Computed values

## monoclinic hafnium oxide, F_O-Hᵢ complex, charge -1, spin 1/2, on the O site with 3 Hf at a mean 2.08 Å, about C1 symmetry, nucleus: Hf with 7 O at 2.05 to 2.22 Å, 4.08 Å from the atom with the most spin
HSE06 results
remark: hardly checked against measurements for such a metal; this charge is never the stable one; the orbital term is left out, and may be large; the isotropic part lacks core polarization
Hf-177 isotropic HFCC: 20.5 MHz
dipolar ¹⁷⁷Hf hyperfine coupling constant T (A∥ = a_iso + 2T): -0.83 MHz